Hf4Zr2TiCrN4 (Imm2, orthorhombic) by PET-OMat-S (machine-learned potential) => Debye temperature Θ_D from the average sound velocity 414.8 K
Ba2LaTaSe6 (R-3, rhombohedral) by HSE => Debye temperature Θ_D from the average sound velocity 154.9 K
Au3Zn (P-6m2, hexagonal) by optB88-vdW => Debye temperature Θ_D from the average sound velocity 191.4 K
SrMg5Bi4 (P-3m1) by r²SCAN => Debye temperature Θ_D from the average sound velocity 189.1 K
PbGe7 (Pmm2, orthorhombic) by GGA-PBEsol => Debye temperature Θ_D from the average sound velocity 279.7 K
In4NPAs2 (P-42m, tetragonal) by HSE => Debye temperature Θ_D from the average sound velocity 280.8 K
TiGe2O6 (P-31m, trigonal) by GGA-PBEsol => Debye temperature Θ_D from the average sound velocity 776.3 K
RbY2TlS4 (P-6m2) by GGA-PBEsol => Debye temperature Θ_D from the average sound velocity 269.0 K
MgAsSe2Br (C2/m, monoclinic) by GGA-PBEsol => Debye temperature Θ_D from the average sound velocity 232.1 K
TiRh2Pd (P4/mmm) by GGA-PBEsol => Debye temperature Θ_D from the average sound velocity 482.6 K
TaRuGe (P-6m2, hexagonal) by HSE => Debye temperature Θ_D from the average sound velocity 375.7 K
Ca2MgO3 (P-3m1, trigonal) by PBEsol+D3(BJ) => Debye temperature Θ_D from the average sound velocity 732.3 K